Simulation summary

| crystal | symmetry | case | functional | remark | calculated band gap [eV] | lab value |
|---|---|---|---|---|---|---|
| Ru3Co3Ni2Al4 | P2/m | (100) surface, 6.1 Å film | DFT-PBEsol | - | 0.00 | - |
| Cu2InSn(001) | #59 | slab thickness = 21.3 Å | DFT (LDA) | - | 0.00 | - |
| Mg5Pt3 | #140 | - | DFT-HSE06 | - | 0.00 | - |
| Ca2Ru3O8(110) | #12 | slab thickness = 5.0 Å | DFT-r2SCAN | - | 0.00 | - |
| Sr2Bi2O2Te3(010) | #12 | slab thickness = 4.2 Å | DFT-r2SCAN | - | 1.92 | - |
| Cs2CuMnCl6 | I4/mmm | (100) surface, 3.6 Å film | DFT-PBEsol | - | 1.12 | - |
| SrGa2Si2(11-20) | #164 | slab thickness = 4.2 Å | sX-LDA | - | 0.65 | - |
| TiMoSn | I4/mmm | - | DFT-HSE06 | - | 0.00 | - |
| Ag2NiGaF8(010) | #65 | slab thickness = 11.1 Å | DFT-HSE06 | doubtful | 0.26 | - |
| CaCo2BP(100) | #107 | slab thickness = 3.6 Å | DFT (LDA) | - | 0.00 | - |
| Ti3Al (trititanium aluminide) | #139 | - | DFT-HSE06 | - | 0.00 | Ti3Al (P63/mmc): band gap = 0 eV (metallic, no gap) |
| InAl2B | #12 | - | DFT-HSE06 | - | 0.00 | - |
| IrPd3As8(0001) | #148 | slab thickness = 3.5 Å | DFT-HSE06 | - | 0.00 | - |
| HgPtCl6 | #12 | two-dimensional crystal, 2-layer-thick film | DFT-r2SCAN | - | 1.52 | - |
| CaSn2S5(010) | #2 | slab thickness = 12.8 Å | HISS | - | 2.20 | - |
| TaWMo2(010) | #44 | slab thickness = 9.0 Å | DFT-HSE06 | - | 0.00 | - |